Simulation summary

[HSE] monoclinic O2Zr, carbon atom occupying an oxygen lattice site (C(O)), on the O site with 3 Zr neighbours at a mean 2.09 Å, net spin 1 μB at charge +5 and 0 μB at charge +4, in a metastable form at charge +4 (remark: it has rearranged away from the named sites; one charge is never the lowest (negative U); such values missed their lab check): relaxation energy (charge +5, from the geometry of charge +4) = 1.69 eV, Huang Rhys factor (charge +5, from the geometry of charge +4) = 46, effective phonon energy (charge +5, along the +5/+4 configuration coordinate) = 33 meV, relaxation energy (charge +4, from the geometry of charge +5) = 1.66 eV, Huang Rhys factor (charge +4, from the geometry of charge +5) = 34, effective phonon energy (charge +4, along the +5/+4 configuration coordinate) = 45 meV
[HISS] 4H-CSi, boron–magnesium defect pair (B(C)–Mg(Si)), on the hexagonal site of Si and the quasi-cubic site of C, net spin 1 μB at charge 0 and 0 μB at charge -1 (remark: one charge is never the lowest (negative U); such values missed their lab check): relaxation energy (charge 0, from the geometry of charge -1) = 0.41 eV, Huang Rhys factor (charge 0, from the geometry of charge -1) = 6.1, effective phonon energy (charge 0, along the 0/-1 configuration coordinate) = 60 meV, relaxation energy (charge -1, from the geometry of charge 0) = 0.48 eV, Huang Rhys factor (charge -1, from the geometry of charge 0) = 6.7, effective phonon energy (charge -1, along the 0/-1 configuration coordinate) = 65 meV
[r²SCAN] sapphire (Al2O3), hafnium–hydrogen defect pair (Hf(Al)–H(i)), net spin 0 μB at charge +2 and 1 μB at charge +1, in a metastable form at charge +1 (remark: one charge is never the lowest (negative U); the pair isn't bound at some charges; from an extrapolated curve; such values missed their lab check): relaxation energy (charge +1, from the geometry of charge +2) = 1.09 eV, Huang Rhys factor (charge +1, from the geometry of charge +2) = 15
[r²SCAN] m-HfO2, indium–niobium defect pair (In(Hf)–Nb(Hf)), net spin 1 μB at charge -1 and 2 μB at charge -2, in a metastable form at charge -1 (remark: the pair isn't bound at some charges; such values missed their lab check): relaxation energy (charge -1, from the geometry of charge -2) = 0.82 eV, Huang Rhys factor (charge -1, from the geometry of charge -2) = 14, effective phonon energy (charge -1, along the -1/-2 configuration coordinate) = 49 meV, relaxation energy (charge -2, from the geometry of charge -1) = 0.75 eV, Huang Rhys factor (charge -2, from the geometry of charge -1) = 14, effective phonon energy (charge -2, along the -1/-2 configuration coordinate) = 46 meV